Computed values

Compound  Case  Theory  Remark  Hf 4f7/2 BE (vs. E_vac of the adsorbate-free surface, one-point calibration to experiment) [eV]
(-111)-oriented monoclinic HfO2 after surface hydroxylation (2.3 × 10¹⁴ terminal and 2.3 × 10¹⁴ bridging OH groups/cm²)  surface Hf atom (bonded to 6 O, and to Cl of the adsorbate; 1.6 Å below the adsorbate-free surface's top heavy atom; one of 3 alike) beside intact adsorbed ZrCl4, coverage 0.76 per nm²  HSE06 ΔSCF on r2SCAN+rVV10 geometries  its lab check passed, but had no case like this; its calibration, in a metal, may not carry over; at best metastable, as a reacted form is lower; a bond of the surface opens; less sure for a transition metal in a compound  21.51
amorphous SiO2 with 4.1 OH per nm²  Hf atom (in C12H33HfN4; bonded to 4 N, and to 2 O of the surface) of reacted Hf(NEtMe)4 (turned into C12H33HfN4 (with H from the slab, on O)), coverage 0.69 per nm²  PBEsol ΔSCF on r2SCAN+rVV10 geometries  its lab check passed, but had no case like this; one small patch, and a learned potential made the glass; the surface is metastable, as it has a lower form; its calibration, in a metal, may not carry over; other products may be lower; less sure for a transition metal in a compound  19.92
(0001)-oriented β-Si3N4 with surface concentrations of 6.0 × 10¹⁴ NH2/cm² and 6.0 × 10¹⁴ NH/cm²  Hf atom (bonded to 4 I, and to N of the surface) of intact adsorbed HfI4, coverage 0.67 per nm²  PBEsol ΔSCF on r2SCAN+rVV10 geometries  its lab check passed, but had no case like this; its calibration, in a metal, may not carry over; less sure, as electrons probably drifted into a level that the hole pulls down; less sure for a transition metal in a compound  20.76